Simulation summary

[PBEsol] In2Cu2Sn (C2/c): energy of formation = 0.0 eV/atom
[LDA] CuAgCd4Ga2Se8 (Pm) (remark: doubtful: it includes the strain energy of another functional's geometry): energy of formation = -0.4 eV/atom
[HISS] Pd17PtTe12 (Amm2): density of states within about 0.4 eV of the Fermi level = 0.409 states/eV per atom
[LDA] Mg2RuGa3 (R-3m): density of states within about 0.4 eV of the Fermi level = 0.398 states/eV per atom
[HSE06] Sr2PdIn2Sn4 (101) (I4/mmm), 5.7 Å thick layer: theoretical band gap = 0.0 eV
[PBEsol] MgSc2B6 (10-10) (P6/mmm), 9.3 Å thick layer: density of states within about 0.2 eV of the Fermi level = 0.243 states/eV per atom
[TPSS] C15 TiCo2, Nb_{Ti}, substituted fraction x = 1/8 (remark: doubtful: it includes the strain energy of another functional's geometry): substitution energy = 0.5 eV
[PBEsol+D3(BJ)] MgGa2Al2 (I4/mmm): density of states within about 0.2 eV of the Fermi level = 0.304 states/eV per atom
[PET-MAD-S 1.6 (machine-learned potential)] YAlSi (110) (I41md), 4.3 Å thick layer: surface energy = 1.2 J/m2
[r2SCAN+SOC] Y5CuTe4 (I4/m), Ag_{Cu}, substituted fraction x = 1/4 (remark: doubtful: it includes the strain energy of another functional's geometry): substitution energy = 0.0 eV
[WC] FeNi2 (110) (I4/mmm), 3.5 Å thick layer: net moment = 1.4 μB/atom
[HSE06] CoAu2CuSn4 (P3m1), (11-20) surface, 8.2 Å film (remark: doubtful: it includes the strain energy of another functional's geometry): surface energy = 1.0 J/m2
[PBEsol] zinc-blende indium arsenide (F-43m), Na_{In}, substituted fraction x = 1/16 (remark: doubtful: the moment doesn't fit the electron count, so bands are partly filled on this k-mesh): net spin moment of the cell = 0.888 μB, largest spin moment on one atom = 0.085 μB
[PBEsol] Hf3Ir2CuAl3 (P31m), Au_{Ir}, substituted fraction x = 1/6: density of states within about 0.4 eV of the Fermi level = 0.334 states/eV per atom
[vdW-DF-C09] RbCl2F (Cm), S_{F}, substituted fraction x = 1/9 (remark: doubtful: it includes the strain energy of another functional's geometry): substitution energy = 3.4 eV
[SG4] ordered Ba0.25Ca0.75Al2 (Cm), In_{Al} (site 2 of 4), substituted fraction x = 1/24: density of states within about 0.4 eV of the Fermi level = 0.517 states/eV per atom